Calculated properties

formula	space group	case	functional	remark	result
4H-silicon carbide	-	Mo atom occupying a Si lattice site, global-minimum configuration found for each charge state	HSE06	not checked against measurements	lowest principal value of the elastic dipole (positive if it expands the crystal) (charge 0) 7.5 eV; middle principal value of the elastic dipole (positive if it expands the crystal) (charge 0) 12.2 eV; highest principal value of the elastic dipole (positive if it expands the crystal) (charge 0) 12.2 eV
polar orthorhombic hafnium oxide	Pca2₁, no. 29	Sn interstitial, lowest-energy structure on the migration pathway	r2SCAN	depends on the cell's size; not checked against measurements	lowest principal value of the elastic dipole (positive if it expands the crystal) (charge +4, Fermi level at the valence band top) 28.2 eV; middle principal value of the elastic dipole (positive if it expands the crystal) (charge +4, Fermi level at the valence band top) 37.3 eV; highest principal value of the elastic dipole (positive if it expands the crystal) (charge +4, Fermi level at the valence band top) 59.9 eV
hexagonal La2O3	P-3m1	Al on La's site next to interstitial O, in its lowest form at each charge	r2SCAN	not checked against measurements	lowest principal value of the elastic dipole (positive if it expands the crystal) (charge -2, Fermi level at the valence band top) -1.3 eV; middle principal value of the elastic dipole (positive if it expands the crystal) (charge -2, Fermi level at the valence band top) 2.1 eV; highest principal value of the elastic dipole (positive if it expands the crystal) (charge -2, Fermi level at the valence band top) 3.8 eV
monoclinic IGZO	P2/m, no. 10	Au atom occupying a Ga lattice site, ordered cation arrangement, most stable geometry at each charge q	HSE06	the supercell may bias an open shell's anisotropy; not checked against measurements	lowest principal value of the elastic dipole (positive if it expands the crystal) (charge -1, Fermi level at the valence band top) 7.3 eV; middle principal value of the elastic dipole (positive if it expands the crystal) (charge -1, Fermi level at the valence band top) 12.4 eV; highest principal value of the elastic dipole (positive if it expands the crystal) (charge -1, Fermi level at the valence band top) 17.8 eV
Si2N2O	Cmc21	B on Si's site next to interstitial H, in its lowest form at each charge	r2SCAN	not checked against measurements	lowest principal value of the elastic dipole (positive if it expands the crystal) (charge 0) -7.2 eV; middle principal value of the elastic dipole (positive if it expands the crystal) (charge 0) -4.0 eV; highest principal value of the elastic dipole (positive if it expands the crystal) (charge 0) 5.9 eV
monoclinic zirconia	-	complex formed by a F atom occupying an O lattice site and a F interstitial, global-minimum configuration found for each charge state	r2SCAN	the supercell may bias an open shell's anisotropy; not checked against measurements	lowest principal value of the elastic dipole (positive if it expands the crystal) (charge +1, Fermi level at the valence band top) -0.1 eV; middle principal value of the elastic dipole (positive if it expands the crystal) (charge +1, Fermi level at the valence band top) 2.7 eV; highest principal value of the elastic dipole (positive if it expands the crystal) (charge +1, Fermi level at the valence band top) 8.1 eV
β-gallium oxide	C2/m, no. 12	complex formed by a F atom occupying an O lattice site and a Li atom occupying a Ga lattice site, global-minimum configuration found for each charge state	r2SCAN	the supercell may bias an open shell's anisotropy; not checked against measurements	lowest principal value of the elastic dipole (positive if it expands the crystal) (charge +1, Fermi level at the valence band top) -2.8 eV; middle principal value of the elastic dipole (positive if it expands the crystal) (charge +1, Fermi level at the valence band top) 2.9 eV; highest principal value of the elastic dipole (positive if it expands the crystal) (charge +1, Fermi level at the valence band top) 6.0 eV
alpha-gallium nitride	-	W interstitial, global-minimum configuration found for each charge state	HSE06	not checked against measurements	lowest principal value of the elastic dipole (positive if it expands the crystal) (charge +3, Fermi level at the valence band top) 17.8 eV; middle principal value of the elastic dipole (positive if it expands the crystal) (charge +3, Fermi level at the valence band top) 30.7 eV; highest principal value of the elastic dipole (positive if it expands the crystal) (charge +3, Fermi level at the valence band top) 30.8 eV
diamond cubic Si	Fd-3m	interstitial C next to interstitial N, in its lowest form at each charge	DD-r2SCAN	-	lowest principal value of the elastic dipole (positive if it expands the crystal) (charge -1, Fermi level at the valence band top) -1.5 eV; middle principal value of the elastic dipole (positive if it expands the crystal) (charge -1, Fermi level at the valence band top) 4.5 eV; highest principal value of the elastic dipole (positive if it expands the crystal) (charge -1, Fermi level at the valence band top) 25.6 eV
2H-aluminum nitride	-	complex formed by a C atom occupying a N lattice site and a Li atom occupying an Al lattice site, global-minimum configuration found for each charge state	r2SCAN	not checked against measurements	lowest principal value of the elastic dipole (positive if it expands the crystal) (charge -2, Fermi level at the valence band top) -6.9 eV; middle principal value of the elastic dipole (positive if it expands the crystal) (charge -2, Fermi level at the valence band top) 19.9 eV; highest principal value of the elastic dipole (positive if it expands the crystal) (charge -2, Fermi level at the valence band top) 19.9 eV
cubic yttrium oxide	Ia3̄, no. 206	O self-interstitial, global-minimum configuration found for each charge state	DD-r2SCAN	not checked against measurements	lowest principal value of the elastic dipole (positive if it expands the crystal) (charge 0) 1.9 eV; middle principal value of the elastic dipole (positive if it expands the crystal) (charge 0) 7.8 eV; highest principal value of the elastic dipole (positive if it expands the crystal) (charge 0) 11.5 eV
sapphire (alumina)	-	Fe atom occupying an Al lattice site, global-minimum configuration found for each charge state	DD-r2SCAN	the supercell may bias an open shell's anisotropy; not checked against measurements	lowest principal value of the elastic dipole (positive if it expands the crystal) (charge -1, Fermi level at the valence band top) 5.0 eV; middle principal value of the elastic dipole (positive if it expands the crystal) (charge -1, Fermi level at the valence band top) 15.0 eV; highest principal value of the elastic dipole (positive if it expands the crystal) (charge -1, Fermi level at the valence band top) 16.2 eV
low quartz (silica)	-	Zr atom occupying a Si lattice site, global-minimum configuration found for each charge state	DD-r2SCAN	not checked against measurements	lowest principal value of the elastic dipole (positive if it expands the crystal) (charge 0) -0.1 eV; middle principal value of the elastic dipole (positive if it expands the crystal) (charge 0) 5.0 eV; highest principal value of the elastic dipole (positive if it expands the crystal) (charge 0) 10.7 eV
cubic diamond (carbon)	-	complex formed by substitutional N and a single vacancy, global-minimum configuration found for each charge state	HSE06	-	lowest principal value of the elastic dipole (positive if it expands the crystal) (charge -1, Fermi level at the valence band top) -4.4 eV; middle principal value of the elastic dipole (positive if it expands the crystal) (charge -1, Fermi level at the valence band top) -4.4 eV; highest principal value of the elastic dipole (positive if it expands the crystal) (charge -1, Fermi level at the valence band top) 8.2 eV
beta-silicon nitride	P6₃/m, no. 176	complex formed by an O atom occupying a N lattice site and a N vacancy, global-minimum configuration found for each charge state	r2SCAN	not checked against measurements	lowest principal value of the elastic dipole (positive if it expands the crystal) (charge 0) -11.5 eV; middle principal value of the elastic dipole (positive if it expands the crystal) (charge 0) -7.5 eV; highest principal value of the elastic dipole (positive if it expands the crystal) (charge 0) 16.3 eV
zinc-blende GaP	F-43m	O on P's site next to a vacancy of Ga, in its lowest form at each charge	HSE06	not checked against measurements	lowest principal value of the elastic dipole (positive if it expands the crystal) (charge -2, Fermi level at the valence band top) -16.1 eV; middle principal value of the elastic dipole (positive if it expands the crystal) (charge -2, Fermi level at the valence band top) -16.1 eV; highest principal value of the elastic dipole (positive if it expands the crystal) (charge -2, Fermi level at the valence band top) -8.0 eV